Formula, Symmetry, Functional, Calculated absolute difference between the optical band gap and 2.5 eV [eV]
NaZn2InSe4, R-3m, derived from G0W0 with the Wannier-Mott model (from r²SCAN), 0.27